Calculations on Ca2PdInN (P4/mmm) with PET-OMat-S (machine-learned potential) yield a bulk modulus of 66 GPa.

With DFT-PBEsol, we obtain for TiCrRu2Ir4 (P4/mmm) a bulk modulus of 330 GPa.

With DFT-PBEsol, we obtain for Sc2MoZn (P4/mmm) a bulk modulus of 94 GPa.

With PET-MAD-S 1.6 (machine-learned potential), we obtain for ScInAlN3 (P3m1) a bulk modulus of 217 GPa.

With r2SCAN+rVV10, we obtain for CuPbSeTe (Amm2) a bulk modulus of 52 GPa.

With PET-OMat-S (machine-learned potential), we obtain for Nb6V4CrFe (C2/m) a bulk modulus of 177 GPa.

Calculations on Cu2GaAlO4 (P-3m1) with DFT-PBEsol yield a bulk modulus of 174 GPa.

With SevenNet-l3i5 (machine-learned potential), we obtain for Li4IClBr2 (I-4) a bulk modulus of 20 GPa.